First-principles data

RbCsH2Br3Cl in C2, no. 5
functional: SCAN+rVV10
E_f: -1.35 eV atom⁻¹

NbTaCuSb3 in I2_12_12_1, no. 24
functional: PBEsol
E_f: -0.18 eV atom⁻¹

Bi4Mg4CaBa in Cmmm, no. 65
functional: PBEsol+D3(BJ)
remark: doubtful: it includes the strain energy of another functional's geometry
E_f: -0.53 eV atom⁻¹

AlInSc in P-6m2, no. 187
functional: r²SCAN+D3(BJ)
E_f: -0.44 eV atom⁻¹